crystal, space group, system, theory, remark, result
cubic ordered In0.75Ga0.25P, P-43m, -1% strain applied along the [110] axis, DFT-PBE, -, energy difference ΔE with respect to the unstrained lattice 0.759 meV per atom; uniaxial stress (tension positive) -0.945 GPa
tetragonal ordered AlP0.5As0.5, P-4m2, +1% strain applied along the [110] axis, DFT-PBEsol, -, mean transverse strain ε_trans -0.335 %
orthorhombic ordered Zr0.25Hf0.75N, Cmmm, -, DFT-PBE, -, density of states N(E) averaged over approximately E_F ± 0.2 eV 0.306 states/eV per atom
Ti2Fe4SnC, P4/mmm, -3.6% biaxial strain in the (100) plane, DFT (LDA), -, unit-cell edge length c 5.529 Å; mass density 8.726 g/cm^3; average nearest-neighbour interatomic distance 2.310 Å; distance from iron to the closest atom in its first coordination shell 2.263 Å; longest Fe bond length in the first coordination shell 2.786 Å; (100) out-of-plane strain 3.641 %
trigonal NbTa2C3, P-3m1, under an applied pressure of 6 GPa, DFT-PBE, -, cell volume per atom 11.0 Å^3/atom
cubic ReCrBa2O6, Fm-3m, -, DFT-PBE, doubtful, formation energy from the elements -2.24 eV/atom
trigonal MoHfCN, P3m1, (0001) in-plane biaxial strain of -1%, DFT-PBEsol, -, (0001) out-of-plane strain 0.331 %
spinel Al2CdO4, -, -, DFT-PBE, doubtful, orientationally averaged effective hole mass (harmonic average) 0.732 mₑ
orthorhombic Ni2FeMn, Pmmm, -, DFT-PBEsol, -, cell length a 2.476 Å; lattice constant b 3.534 Å; unit-cell edge length c 4.948 Å; mass density 8.749 g/cm^3; average nearest-neighbour interatomic distance 2.458 Å; distance from manganese to the closest atom in its first coordination shell 2.474 Å
tetragonal AlMnLa2O6, P4/mmm, under an applied pressure of 12 GPa, DFT-PBE, -, relative change in volume ΔV/V_0 -5.603 %
trigonal Sn2ThO6, P-31m, -, DFT (r2SCAN), doubtful, orientationally averaged effective hole mass (harmonic average) 1.824 mₑ
orthorhombic ordered WGe0.5Si0.5O4, Cmm2, -, optB86b-vdW, -, formation energy from the elements -2.07 eV/atom
SnTiHf2S8, -, "two-dimensional structure, uniaxial strain of +1% in the sheet plane, transverse to the shortest primitive vector", DFT-PBEsol, -, ionization energy 6.34 eV
hexagonal ordered AlSe0.5S0.5, P63mc, -, PBE+D3(BJ), -, formation energy from the elements -0.78 eV/atom
HfSe2, -, two-dimensional structure, DFT-PBEsol, -, ionization energy 5.46 eV
Pt3Cd3Zn2, Pmm2, -, DFT-PBE, -, density of states N(E) averaged over approximately E_F ± 0.2 eV 0.396 states/eV per atom